Simulation summary

At the r²SCAN+rVV10 level, Tl2CdSe2 [P-4m2] shows a theoretical Eg^dir of 1.61 eV.
According to r²SCAN+U, KBaFe2O6 [R-3m] has a largest atom-resolved magnetic moment of 3.88 μ_B, a magnetisation μ0M of 0.37 T and an energy advantage of parallel spin alignment over the best alternative arrangement of -27.7 meV per magnetic atom.
According to DFT-r2SCAN, trigonal YCu2P2 [#164] has a volume of 17 Å³/atom.
At the DFT-r2SCAN level, Rh4Ge5 [P-4c2] shows a theoretical energy band gap of 0.0 eV.